Task: estimate the optB88-vdW result for the (11-20) facet of NiAs-type PdSb (6.1 Å thick film) (remark: doubtful: it includes the strain energy of another functional's geometry).
Answer: surface energy 1.0 J/m2

Task: estimate the PBE+D3(BJ) result for trigonal Hf2 S7 Se3 Sn3 in P3m1.
Answer: lattice parameter a 3.684 Å and lattice parameter c 29.40 Å

Task: estimate the PBE+D3(BJ) result for a free-standing 2D crystal of monoclinic ordered In₀.₂₅Ga₀.₇₅Se in Cm (1L).
Answer: average nearest-neighbor distance 2.498 Å, height difference Δz between the highest and lowest atoms 5.106 Å, lattice parameter a 3.834 Å and cell parameter along the b axis 6.646 Å

Task: estimate the LDA result for a neutral Zn vacancy in chalcopyrite ZnSiP2 in I-42d (32-atom cell).
Answer: average outward breathing displacement of the defect's nearest neighbours -0.150 Å and displacement d_max of the most displaced host atom 0.160 Å

Task: estimate the HSEsol result for a free-standing 2D crystal of As1 Ge1 Se1.
Answer: conduction band minimum below the vacuum level 3.5 eV

Task: estimate the GGA-PBEsol result for hexagonal Ge1 O2 in P6₄22.
Answer: density 3.463 g/cm³ and lattice parameter a 5.408 Å
In the lab, Ge1 O2 (phase not stated) shows a density of 4.3 g/cm³.

Task: estimate the GGA-PBEsol result for the (11-20) facet of rhombohedral C2 In1 V1 in R3m (10.2 Å thick film).
Answer: average nearest-neighbor distance 1.922 Å, vertical distance between the film's topmost and bottommost nuclei 8.893 Å and min. internuclear distance 1.787 Å

Q: What does GGA-PBE give for a (11-20)-oriented film of C1 W1 (roughly 9 Å in thickness, outermost C sites occupied by As)?
A: The average nearest-neighbor distance is 2.133 Å, the height difference Δz between the highest and lowest atoms is 9.077 Å and the nearest-neighbor distance between a substituted site and the rest of the film is 2.591 Å.

Task: estimate the GGA-PBEsol result for the (010) facet of monoclinic Ge1 N4 Si2 in P2₁/m (7.4 Å thick film).
Answer: calculated direct gap Eg,dir 1.067 eV

Q: What does r2SCAN+D3(BJ)-ATM give for a neutral O-site vacancy (site 1 of 3) in rhombohedral Al2 O3 in R3m (35-atom simulation cell)?
A: The calculated widest DOS gap near the Fermi level EF is 3.965 eV and the calculated energy gap between occupied and unoccupied states is 3.965 eV.
Experimentally, undoped Al2 O3 (phase not stated) has a band gap of 8.8 eV (approximate).

Q: What does LDA give for monoclinic Hf3 N6 Ti1 Zr2 in P2/m?
A: The calculated Eg is 0.0 eV.

Q: What does GGA-PBEsol give for the (11-20) facet of rhombohedral C2 Ta1 V1 in R-3m (9.2 Å thick film)?
A: The electron work function is 4.2 eV.

Q: What does GGA-PBEsol give for the (110) facet of B2 LuAu in Pm-3m (9.8 Å thick film) (remark: doubtful)?
A: The density of states within about 0.2 eV of the Fermi energy is 0.669 states/eV per atom.

Task: estimate the RPBE result for rhombohedral Pb5 S1 Se2 Te2 in R3m (remark: doubtful).
Answer: hole conductivity effective mass (directional harmonic mean) 0.115 m0

Task: estimate the rev-vdW-DF2 result for a neutral W vacancy in WS2 in P63/mmc (24-atom cell, S-rich).
Answer: ΔEf 3.2 eV

Q: What does GGA-PBEsol give for rhombohedral Al1 Cd1 In3 Mg1 O8 in R3m?
A: The ΔHf is -2.0 eV atom⁻¹.

Q: What does GGA-PBEsol give for the (100) facet of orthorhombic O4 Ru1 Ti1 in Cmmm (9.7 Å thick film)?
A: The surface energy is 1.2 J/m2.

Q: What does LDA give for a neutral O-site vacancy (site 4 of 4) in monoclinic Cd1 Cu1 Mg4 O6 in P2/m (24-atom simulation cell)?
A: The average outward breathing displacement of the defect's nearest neighbours is 0.175 Å and the displacement d_max of the most displaced host atom is 0.224 Å.

Task: estimate the HSE06@PBE result for a neutral Se-site vacancy (next to 3 Cd and 1 Zn) in trigonal Cd3 S4 Se2 Zn3 in P3m1 (36-atom simulation cell).
Answer: calculated widest DOS gap near the Fermi level EF 1.822 eV and calculated energy gap between occupied and unoccupied states 1.822 eV

Q: What does MACE-MPA-0 (machine-learned potential) give for the (100) facet of orthorhombic ordered Ta₀.₅Nb₀.₅P in Imm2 (10.0 Å thick film)?
A: The surface energy is 2.1 J/m2.

Q: What does vdW-DF2 give for the (100) facet of tetragonal Ir1 O4 Ti1 in I-4m2 (7.7 Å thick film)?
A: The surface energy is 0.7 J/m2.

Task: estimate the GGA-PBE result for cubic C1 Hf4 N3 in Pm-3m.
Answer: atomic volume 12 Å^3/atom

Task: estimate the GGA-PBE result for a neutral Sn vacancy in SnSi3 in P-6m2 (32-atom cell, Si-rich).
Answer: ΔEf 1.9 eV

Task: estimate the GGA-PBE result for a C substitutional on N in cubic Ge3 N4 in I-43d (1/16 substitution).
Answer: energy of substitution 2.0 eV